Calculated properties

We ran HISS on a P vacancy near the interface of HfO2 on InP(001) with In surface termination (2.0 Å into the InP from interface 2, the lower cation-terminated (001) face of InP against HfO2, at a site bonded to 4 In) (remark: one site in one model; one charge is only metastable; the defect moves or rebonds away from this site; includes a wider rearrangement of the stack; not converged with the cell's size; the same calculation in HSE06 missed its lab check) and found that its E(-1/-3) − E_V, with E_V of InP is 1.93 eV and its E(-3/-4) − E_V, with E_V of InP is 2.62 eV. We ran TASK on an In dangling bond (backed by two P and one O) with Si in place of the In near the interface of Al2O3 on In-terminated InP(001) (in InP, 0.3 Å from the lower cation-terminated InP(001)/Al2O3 interface (no. 2)) (remark: one site in one model; one charge is only metastable; the defect moves or rebonds away from this site; the same calculation in HSE06 missed its lab check) and found that its E(+1/-2) − E_V, with E_V of InP is 1.90 eV.